Computed values

| Formula | Space group | System | Theory | Remark | Result |
|---|---|---|---|---|---|
| Nb2W3C2N3 | P3m1 | - | WC | - | mean density of states in a window of roughly ±0.4 eV centred on E_F 0.286 states/eV per atom |
| Sr2PtAgAs2 | P-6m2, #187 | neutral Ag-on-As antisite (AgAs) (next to 3 Ag), 24-atom cell, from the pure elements | PBE | doubtful: it includes the strain energy of another functional's geometry | defect formation enthalpy ΔH_f 1.87 eV |